First-principles data

Crystal & Symmetry & System & Theory & Remark & Result \\
\hline
Ag$_{2}$SnCl$_{6}$ & R$\bar{3}$ & -2% biaxial strain in the (0001) plane & r2SCAN+D3(BJ) & doubtful & largest Cl–ligand distance in the first coordination shell 2.945 Å \\
C$_{2}$Cl$_{16}$Si$_{6}$ & P$\bar{1}$ & at 1.5 GPa & r2SCAN+D3(BJ) & - & largest Cl–ligand distance in the first coordination shell 2.028 Å; relative volume variation -8.931 % \\